{"compound": "the aqueous cleavage of the Si-Si bond of SiF3-SiH2PH2 (a cluster model of phosphorus-doped silicon) by HF2⁻", "system": "3 further explicit waters, etchant at 1 mol/L, associative path", "method": "ωB97M-V/SMD//B3LYP-D4", "remark": "this method missed its lab check", "Gibbs free energy of the first intermediate (adduct) relative to the separated reactants at 25 °C [kJ/mol]": -17.5, "ΔG(TS2, Si–F formation + H transfer) vs. separated reactants at 25 °C [kJ/mol]": 3.0, "G_rel of intermediate 2 (adduct, 25 °C, reference: reactants at infinite separation) [kJ/mol]": -8.3, "G(TS3) − G(separated reactants), Si–Si breaks, 25 °C [kJ/mol]": 37.3, "ΔG(INT3) vs. separated reactants (bond broken, new group on the center, 25 °C) [kJ/mol]": 20.9, "relative Gibbs energy of the post-reaction complex (25 °C, separated reactants as zero) [kJ/mol]": -155.5}
{"compound": "acetic acid adsorbed on Ge(100)-(2×1), with one SH and one H on each dimer, and every SH on the same side of the row", "system": "coverage 0.78 per nm², intact", "method": "r2SCAN+rVV10", "shortest donor-H-to-acceptor distance in S-H···O hydrogen bonds from the surface [angstrom]": 2.03, "largest C-O bond length change upon adsorption [angstrom]": -0.025, "largest O-H bond length change upon adsorption [angstrom]": 0.020, "largest C-H bond length change upon adsorption [angstrom]": 0.005}
{"compound": "bare Ni(111)", "system": "ordered monolayer of the thiol C11H24OS (R-SH → RS* + ½ H2, R = 11-hydroxyundecyl), 5.5 molecules per nm², 2 per cell", "method": "optB88-vdW on rev-vdW-DF2 geometries", "remark": "not checked against measurements", "monolayer formation energy per molecule from the uncoated substrate and the vapor (negative values favorable) [eV]": -2.97}
{"compound": "α-cristobalite SiO2(101) with 4.9 single silanols per nm²", "system": "surface O atom (bonded to Si, and to Si of the adsorbate; level with the adsorbate-free surface's top heavy atom) beside the adsorbed product of the step O-SiH(NMe2)2* + O3 → O-SiH(NMe2)(NMeCH2-OOOH)* (earlier: SiH(NMe2)3 binds at O-H and loses NMe2 as HNMe2), coverage 0.61 per nm²", "method": "PBEsol ΔSCF on r2SCAN+rVV10 geometries", "remark": "its lab check passed, but had no case like this; the product may have lower forms", "BE(O 1s) relative to E_vac of the surface prior to adsorption (single-line experimental calibration) [eV]": 537.77, "binding energy offset of the oxygen 1s photoemission peak from the substrate's own peak [eV]": -0.17}
{"compound": "monoclinic hafnia", "space_group": "#14", "system": "N_O–V_O, on the O site with 3 Hf neighbours at a mean 2.08 Å and the O site with 3 Hf neighbours at a mean 2.08 Å, net spin 0 μB at charge +3 and 1 μB at charge +2, in a metastable form at charge +3", "method": "DFT (r2SCAN)", "remark": "one charge is never the lowest (negative U); the carrier changes its orbital on the way; one vibration describes it poorly; the host also self-traps holes; such barriers missed their lab check, and real ones can be far lower", "classical barrier to hole trapping by the defect in charge state +2, from configuration-coordinate curves [eV]": 0.60}
{"compound": "copper(I) oxide", "space_group": "#224", "system": "Ni diffusing interstitially, path: the lowest for long-range travel, charge +1", "method": "hybrid DFT (HSE06)", "remark": "a rival form or path lies close; the supercell may bias an open shell's anisotropy; not checked against measurements", "lowest principal component of the activation elastic dipole tensor, transition state minus the orientation average of the ground state (positive if the crystal expands) [eV]": -6.7, "middle eigenvalue of ΔP = P_saddle − ⟨P_ground state⟩, with ⟨ ⟩ the average over orientations (positive for lattice expansion) [eV]": -4.1, "largest eigenvalue of ΔPij = Pij(saddle) − ⟨Pij(ground state)⟩ averaged over orientations (positive for lattice expansion) [eV]": -3.8}
{"compound": "cobalt disilicide", "space_group": "#225", "system": "Ir diffusing interstitially", "method": "RPBE on r2SCAN geometries", "remark": "not checked against measurements", "3D migration barrier [eV]": 2.73, "transition-state solution energy of Ir, highest saddle, vs. elemental bulk Ir [eV]": 2.08}
{"compound": "Ge-doped SrHfO3 perovskite (1 Ge replacing Hf per 8 f.u.)", "system": "stress-free, space group R-3, pseudocubic axes a ≤ b ≤ c, single domain at 0 K and fixed strain", "method": "r2SCAN+rVV10 with PBEsol's Born charges and ε∞", "remark": "this method missed its lab check; functionals give different space groups", "mean zero-frequency dielectric permittivity ε(0)": 31.1, "static dielectric constant along a": 31.1, "zero-frequency dielectric constant for E ∥ b": 31.1, "static dielectric tensor component εcc": 31.1}